Calculated properties

formula; system; theory; remark; result
amorphous Si3N4 terminated with 4.3 F atoms and 4.3 NH groups per nm²; "etch step (*N)2SiF2 + CHF3(g) → (*N)SiF3 + *N(CHF2) (CHF3 breaking the Si-N back bond; once the site has reacted with 1 HF), at the Si that starts bonded to F at 1.58, F at 1.58, N at 1.72 and N at 1.74 Å, whose 1.72 Å bond breaks, 1.16 nm² cell"; r2SCAN+rVV10; "one patch of a glass that a learned potential made; one site of one small amorphous model; the surface is metastable, as it has a lower form"; "Si-F distance at the transition state (a bond that the reaction forms) 1.74 Å; N-C distance at the transition state (a bond that the reaction forms) 2.56 Å; F-C distance at the transition state (a bond that the reaction breaks) 2.18 Å; Si-N distance at the transition state (a bond that the reaction breaks) 1.80 Å; lower bound on the transition state's imaginary frequency 287 cm-1"
α-cristobalite SiO2 cut along the (101) plane and hydroxylated to 4.9 Q³ Si–OH groups per nm²; etch step (*O)3SiCl + HF(g) → (*O)2SiClF + *OH (HF breaking the Si-O back bond), 1.63 nm² cell; r2SCAN+rVV10; -; "Si-F distance at the transition state (a bond that the reaction forms) 1.91 Å; O-H distance at the transition state (a bond that the reaction forms) 1.12 Å; F-H distance at the transition state (a bond that the reaction breaks) 1.25 Å; Si-O distance at the transition state (a bond that the reaction breaks) 1.76 Å; lower bound on the transition state's imaginary frequency 568 cm-1"
Si(111) covered by 1 ML H (one per top Si atom); etch step (*Si)SiH(OH)2 + HF(g) + H2O(g) → *SiH + H2O(g) + SiHF(OH)2(g) (HF breaking the last Si-Si back bond, with H2O as the proton's relay), 1.15 nm² cell; r2SCAN+rVV10; -; "Si-F distance at the transition state (a bond that the reaction forms) 1.71 Å; O-H distance at the transition state (a bond that the reaction forms) 1.02 Å; Si-H distance at the transition state (a bond that the reaction forms) 2.23 Å; F-H distance at the transition state (a bond that the reaction breaks) 1.52 Å; O-H distance at the transition state (a bond that the reaction breaks) 1.05 Å; Si-Si distance at the transition state (a bond that the reaction breaks) 2.69 Å"